## BaPbNb2N2O4 (I4mm)
LAK results
remark: doubtful: it includes the strain energy of another functional's geometry
energy of mixing ΔE_mix (reference states: PbNbNO2 and BaNbNO2, both in space group I4cm): -4.602 meV per atom